DFT results

AlAs(110), otherwise clean, reaction PH2* → PH* + H* (decomposition of an adsorbed fragment; the group's H moves to a surface Al atom that is two bonds from its site, and its P atom bonds to a surface As atom that is three or more bonds from its site) at two bonded surface atoms (Al-PH2 and As-H), in-plane supercell area of 1.36 nm²; r2SCAN+rVV10; length of the new H-Al bond in the product: 1.59 Å; length of the new P-As bond in the product: 2.41 Å
α-Al₂O₃(0001) with no adsorbates, reaction SiH3* → SiH2* + H* (further dissociation; following SiH3(NiPr2) → SiH3* + NiPr2*; the grafted Si is bonded to one O of the surface), A = 1.37 nm² per surface cell; r2SCAN+rVV10; length of the new H-Al bond in the product: 1.59 Å; length of the new Si-O bond in the product: 1.68 Å